r²SCAN gives the Mössbauer signal from 121Sb nuclei in tetragonal Zr$_4$TiSiSb$_2$ in I4/mcm an antimony isomer shift referenced to InSb of 2.34 mm/s, an eQV_zz(Sb) of -4.17 mm/s, a V$_{zz}$(Sb) of 9.52 ×10²¹ V/m² and an electric field gradient asymmetry η at the antimony nucleus of 0.94.